compound & method & remark & result \\
\hline
amorphous B19Co38Fe43 & r2SCAN & a learned potential made the glass & volumetric mass density 7.821 g cm⁻³; average atomic coordination 12.3; mean bond length ⟨d⟩ 2.450 angstrom; formation energy 0.00888 eV/atom \\
amorphous AlZrHfYOxNy (Al:Zr:Hf:Y = 59:26:10:5, O:N = 74:26) & r2SCAN+rVV10 & a learned potential made the glass & volumetric mass density 4.767 g cm⁻³; tensile modulus 157 GPa; average coordination number of the cations 5.09; mean bond length ⟨d⟩ 1.997 angstrom; formation energy -2.87 eV/atom \\
amorphous Ge22Sb13Te65 & r2SCAN+rVV10 & a learned potential made the glass & volumetric mass density 5.645 g cm⁻³; tensile modulus 22.4 GPa; average atomic coordination 2.71; mean bond length ⟨d⟩ 2.768 angstrom; formation energy 0.0367 eV/atom \\
amorphous Hf0.9Mg0.1O1.9 & r2SCAN+rVV10 & a learned potential made the glass & volumetric mass density 9.207 g cm⁻³; tensile modulus 153 GPa; average coordination number of the cations 6.31; mean bond length ⟨d⟩ 2.105 angstrom; formation energy -3.68 eV/atom \\
amorphous Cu61N39 & r2SCAN & a learned potential made the glass & volumetric mass density 5.655 g cm⁻³; average atomic coordination 7.60; mean bond length ⟨d⟩ 2.381 angstrom; formation energy 0.622 eV/atom \\
amorphous Si0.77N0.18B0.05 (2.387 g/cc) & r2SCAN+rVV10 & a learned potential made the glass & tensile modulus 134 GPa; average atomic coordination 3.79; mean bond length ⟨d⟩ 2.168 angstrom; formation energy -0.0760 eV/atom; p -1.3 GPa \\
amorphous Mo0.8W0.2 & r2SCAN & a learned potential made the glass & volumetric mass density 11.65 g cm⁻³; average atomic coordination 13.0; mean bond length ⟨d⟩ 2.898 angstrom; formation energy 0.362 eV/atom \\
amorphous Sn0.67In0.17Ge0.09Si0.07O1.915 & r2SCAN+rVV10 & a learned potential made the glass & volumetric mass density 6.106 g cm⁻³; tensile modulus 111 GPa; average coordination number of the cations 5.61; mean bond length ⟨d⟩ 2.039 angstrom; formation energy -1.82 eV/atom \\
amorphous Zn0.48Ga0.38Sn0.14O1.33 & r2SCAN & a learned potential made the glass & dielectric constant κ (static) 12.4 \\
amorphous Al0.78P0.12Si0.1O1.67 & r2SCAN+rVV10 & a learned potential made the glass & volumetric mass density 2.902 g cm⁻³; tensile modulus 118 GPa; average coordination number of the cations 4.46; mean bond length ⟨d⟩ 1.759 angstrom; formation energy -3.07 eV/atom \\
amorphous Si0.52Sr0.39Mg0.09O1.52 & r2SCAN with HSE06's shift & a learned potential made the glass & calculated optical gap E_opt from Tauc extrapolation 6.04 eV; n at 633 nm 1.630 \\
amorphous HfAlOxNy (Hf:Al = 77:23, O:N = 81:19) & r2SCAN & a learned potential made the glass & dielectric constant κ (static) 18.3 \\
amorphous Si0.89Sr0.11O1.89 & r2SCAN with HSE06's shift & a learned potential made the glass & calculated optical gap E_opt from Tauc extrapolation 7.08 eV; n at 633 nm 1.501 \\
amorphous As20Sb35Se45 & r2SCAN with HSE06's shift & a learned potential made the glass & n at 1550 nm 3.496 \\
amorphous Si33Ge29Se38 & r2SCAN & a learned potential made the glass & dielectric constant κ (static) 12.2 \\
amorphous Ge22Se19Te59 & r2SCAN & a learned potential made the glass & dielectric constant κ (static) 20.1 \\
amorphous Sb52Te33S15 & r2SCAN & a learned potential made the glass & dielectric constant κ (static) 40.4 \\
amorphous SiCaOxNy (Si:Ca = 87:13, O:N = 26:74) & r2SCAN+rVV10 & a learned potential made the glass & volumetric mass density 2.914 g cm⁻³; tensile modulus 187 GPa; average coordination number of the cations 4.27; mean bond length ⟨d⟩ 1.861 angstrom; formation energy -1.59 eV/atom \\
amorphous Si0.91Sr0.09O1.91 & r2SCAN+rVV10 & a learned potential made the glass & volumetric mass density 2.485 g cm⁻³; tensile modulus 65.7 GPa; average coordination number of the cations 4.19; mean bond length ⟨d⟩ 1.750 angstrom; formation energy -3.00 eV/atom \\
amorphous Ta73Al21W6 oxide & r2SCAN with HSE06's shift & a learned potential made the glass & calculated optical gap E_opt from Tauc extrapolation 4.53 eV; n at 633 nm 2.008 \\
amorphous SiAlZrOxNy (Si:Al:Zr = 79:12:9, O:N = 34:66) & r2SCAN+rVV10 & a learned potential made the glass & volumetric mass density 3.198 g cm⁻³; tensile modulus 191 GPa; average coordination number of the cations 4.21; mean bond length ⟨d⟩ 1.791 angstrom; formation energy -1.72 eV/atom \\
amorphous SiLaZrOxNy (Si:La:Zr = 51:30:19, O:N = 65:35) & r2SCAN+rVV10 & a learned potential made the glass & volumetric mass density 4.601 g cm⁻³; tensile modulus 103 GPa; average coordination number of the cations 5.27; mean bond length ⟨d⟩ 2.130 angstrom; formation energy -2.66 eV/atom \\
amorphous Ta0.58Hf0.42O2.29 & r2SCAN+rVV10 & a learned potential made the glass & volumetric mass density 8.271 g cm⁻³; tensile modulus 117 GPa; average coordination number of the cations 5.99; mean bond length ⟨d⟩ 2.026 angstrom; formation energy -3.29 eV/atom \\
amorphous As23Ge5Se72 & r2SCAN with HSE06's shift & a learned potential made the glass; this method failed a lab check: Tauc gap, between like materials & calculated optical gap E_opt from Tauc extrapolation 1.58 eV \\
amorphous Hf0.43Y0.37La0.15Al0.05O1.715 & r2SCAN & a learned potential made the glass & dielectric constant κ (static) 20.0 \\
amorphous Si0.66N0.29C0.05 (2.578 g/cc) & r2SCAN & a learned potential made the glass & dielectric constant κ (static) 12.7 \\
amorphous Ta0.65Zr0.27La0.08O2.285 & r2SCAN & a learned potential made the glass & dielectric constant κ (static) 21.9 \\
amorphous As18Se41Si23Te18 & r2SCAN with HSE06's shift & a learned potential made the glass & n at 1550 nm 2.604 \\
a-Al$_{0.52}$Si$_{0.37}$K$_{0.11}$O$_x$ & r2SCAN+rVV10 & a learned potential made the glass & volumetric mass density 2.543 g cm⁻³; tensile modulus 81.4 GPa; average coordination number of the cations 4.45; mean bond length ⟨d⟩ 1.926 angstrom; formation energy -3.05 eV/atom \\
amorphous Ge0.4Se0.4S0.2 & r2SCAN with HSE06's shift & a learned potential made the glass & n at 1550 nm 2.692 \\
amorphous SiAlOxNy (Si:Al = 66:34, O:N = 40:60) & r2SCAN with HSE06's shift & a learned potential made the glass & calculated optical gap E_opt from Tauc extrapolation 4.93 eV; n at 633 nm 1.863 \\
amorphous Ga0.67Sn0.33O1.665 & r2SCAN with HSE06's shift & a learned potential made the glass & n at 633 nm 1.971 \\